r2SCANh gives cubic AlNbPt (F-43m) a calculated bandgap of 0.73 eV.
r2SCAN meta-GGA gives trigonal Hf4Lu2S12Sr (P-31m) a heat of formation of -2.01 eV atom⁻¹.
r2SCAN meta-GGA predicts that cubic AlNiPt6 (Fm-3m) has a max. atomic moment of 1.21 μB, a spontaneous magnetization of 0.19 T, an abs(P(E_F)) of 3 % and an E(lowest non-FM order) − E(FM) of 11 meV per magnetic atom.
r2SCAN meta-GGA predicts that monoclinic Ba2N2O2W (010) (P21/c) has an ionisation potential from a semi-local functional of 3.31 eV and a χ (semilocal DFT) of 0.00 eV.
r2SCAN meta-GGA gives tetragonal C16CuLi31N32 (I-42m) a magnetic moment of 0.00 μB per atom.
r2SCAN meta-GGA gives Na2As7Te12 (C2/m) a density ρ of 5.79 g cm⁻³, an energy relative to the most stable decomposition products of 83 meV/atom, an atomization energy per atom of 2.45 eV atom⁻¹ and a density of states at the Fermi level of 0.30 per eV per atom.
r2SCAN+rVV10 predicts that trigonal IrLi3Pt4 (P3m1) has a G-modulus of 70 GPa and a tensile modulus of 183 GPa.
r2SCAN meta-GGA predicts that orthorhombic magnesium scandium selenide (MgSc2Se4) (Pmma) has a density ρ of 4.25 g cm⁻³, an energy relative to the most stable decomposition products of 100 meV/atom and an atomization energy per atom of 4.57 eV atom⁻¹.
HSE06 hybrid DFT gives monoclinic CdGe6HgIn6O28Sb2 (C2/m) a calculated bandgap of 2.71 eV.
HSE06 hybrid DFT gives rhombohedral AlO3V (R-3) a max. atomic moment of 1.50 μB, a spontaneous magnetization of 0.00 T and an E(lowest non-FM order) − E(FM) of -34 meV per magnetic atom.
r2SCAN meta-GGA predicts that orthorhombic AsCdP (011) (I212121) has an E_surf of 0.70 J m-2.
r2SCAN meta-GGA gives tetragonal NbNiO6Sr2 (100) (I4/m) an E_surf of 1.30 J m-2.